First-principles data

Ca15ScSbO3(SeO3)15 (space group P1) by r2SCANh → energy of formation -2.1 eV per atom